Simulation summary

HSE06-D3(BJ)//r2SCAN+rVV10 gives the etch step (*N)2(*NH)SiH + HF(g) → (*N)2SiHF···*NH2 (HF adding across the Si-N back bond (to *NH)) on β-Si3N4(0001) surface with 6.0 Si-H and 6.0 NH groups per nm² (simulation box with 1.50 nm² in-plane area) (remark: r2SCAN+rVV10 missed its lab check on barriers) a barrier height ΔE‡ above the adsorbed pre-reaction complex of 1.15 eV, an ETS (relative to separated reactants) of 0.69 eV and a reverse barrier of 0.61 eV.